Calculated properties

At the r²SCAN+rVV10 level, cubic ordered InSb0.125As0.875 [F-43m, No. 216] shows a net moment of 0.00 μB/atom.

At the r²SCAN+U level, α-Cu3V2O8 shows a net moment of 0.00 μB/atom.

At the GGA-PBEsol level, rhombohedral Hf2AsTe2 [R-3m, No. 166] shows a net moment of 0.00 μB/atom.

At the r²SCAN level, tetragonal intermetallic Hf2NbTl [P4/mmm, No. 123] shows a net moment of 0.00 μB/atom.

According to r²SCAN+U, orthorhombic copper cobalt oxide (Cu3Co9O16) [C222, No. 21] has a net moment of 0.00 μB/atom.

According to r²SCAN, HfTaB4 [P6/mmm] has a net moment of 0.00 μB/atom.

According to r²SCAN, orthorhombic thulium nickel carbide (TmNiC2) [Amm2, No. 38] (remark: 4f moments left out) has a net moment of 0.00 μB/atom.

At the r²SCAN+rVV10 level, orthorhombic tantalum nickel selenide (Ta2Ni3Se8) [Pbam, No. 55] shows a net moment of 0.00 μB/atom.

According to r²SCAN+rVV10, orthorhombic lead mercury oxide (Pb23HgO24) [Amm2, No. 38] has a net moment of 0.00 μB/atom.

According to r²SCAN, rhombohedral intermetallic Ca2Zn7 [R-3m, No. 166] has a net moment of 0.00 μB/atom.

At the r²SCAN level, tetragonal mercury beryllium selenide (Hg3BeSe4) [I-42m, No. 121] shows a net moment of 0.00 μB/atom.

At the r²SCAN+rVV10 level, monoclinic bismuth scandium selenide (Bi3ScSe6) [P21/m, No. 11] shows a net moment of 0.00 μB/atom.